With PET-MAD-S 1.6 (machine-learned potential), we obtain for HfSi3C2Ge2 (P3m1) a second-order elastic constant C44 of 20.93 GPa.
With PBE0@PBE, we obtain for Sn5MgO6 (P4mm) (+0.8% isotropic strain within the (001) plane) a calculated lowest direct bandgap of 2.689 eV.
Calculations on La2Ag4LiMg (P4/mmm) with revPBE yield an electronic DOS in a window of about ±0.2 eV centered on the Fermi energy of 0.770 states/eV per atom.
Calculations on Pb3ZrTi2O9 (Pmm2) with PBEsol (remark: without LO-TO splitting) yield a highest phonon wavenumber at q = 0 (without LO–TO splitting) of 716 1/cm.
With PBE+U, we obtain for Gd14Pb3P12 (R3) an E_f of -1.00 eV/atom.
With rigid-ion Morse (force field), we obtain for SnSi3O8 (P3) a V/N of 18.5 Å³/atom.
Calculations on NbCo2Ti (P4/mmm) with PET-OMat-S (machine-learned potential) yield a Voigt–Reuss–Hill shear modulus of 62.12 GPa, an E_Hill of 167.2 GPa, a second-order elastic constant C11 of 262.2 GPa, a second-order elastic constant C12 of 127.0 GPa, a second-order elastic constant C13 of 143.2 GPa and a second-order elastic constant C33 of 275.6 GPa.
With WC, we obtain for Zr2CrB2 (P4/mbm) (NSP calculation) (remark: doubtful: it includes the strain energy of another functional's geometry) an energy referenced to the state obtained from a ferromagnetic (FM) initial guess of 1.06 meV per Cr atom.